Computed values

## HfZrO4 (HZO) (Pc, #7), W(Hf)-H(i) pair, polar orthorhombic phase, Hf and Zr in alternate (001) planes, charge 0, spin 1/2, about C1 symmetry, nucleus: H with 1 W at 1.65 Å and 1 Zr at 2.39 Å, part of the defect, 1.65 Å from the atom with the most spin
HSE06 results
smallest-magnitude principal value of the ¹H hyperfine tensor: -38.1 MHz
middle principal ¹H HFC value by magnitude: -67.9 MHz
largest-magnitude eigenvalue of A(¹H): -68.5 MHz